Computed values

Formula; Symmetry; Case; Theory; Result
PtPdNi2Si2; P4mm; Co substituting for Ni, 1 in 8; r2SCAN+rVV10; density of states within about 0.4 eV of the Fermi energy 0.186 states/eV per atom
LaSc3Al8 intermetallic; Cm; hafnium replacing scandium (Hf_Sc) (next to 12 Al, 3 La and 1 Sc), 1-in-9 replacement; HISS; density of states within about 0.4 eV of the Fermi energy 0.399 states/eV per atom
Si5C; P-4m2; neutral silicon-site vacancy (V_Si) (site 3 of 6), 48-atom host supercell; GFN1-xTB (tight binding); density of states within about 0.4 eV of the Fermi energy 0.194 states/eV per atom
Cr2GaC MAX phase; P63/mmc; Au substituting for Ga, 1 in 8; HISS; "density of states within about 0.4 eV of the Fermi energy 0.260 states/eV per atom; electron spin polarization in an energy window around E_F -21.30 %; total magnetization of the cell 37.51 μ_B; largest atomic spin magnetic moment 2.530 μ_B"
Hf6ZnGa2 intermetallic; P-62m; neutral antisite gallium on the hafnium sublattice (Ga_Hf) (4-fold site), 27-atom host supercell; GGA-PBEsol; density of states within about 0.4 eV of the Fermi energy 0.841 states/eV per atom
barium scandium iron oxide Ba3ScFe2O9; P-3m1; neutral barium-site vacancy (V_Ba) (site 1 of 2), 30-atom host supercell; r²SCAN; "density of states within about 0.4 eV of the Fermi energy 0.239 states/eV per atom; electron spin polarization in an energy window around E_F 2.34 %; total magnetization of the cell 13.66 μ_B; largest atomic spin magnetic moment 2.688 μ_B"
L12 Au3Cu; -; -; HISS; density of states within about 0.4 eV of the Fermi energy 0.226 states/eV per atom
C15 ZrCo2; -; -; GGA-PBEsol; density of states within about 0.4 eV of the Fermi energy 1.243 states/eV per atom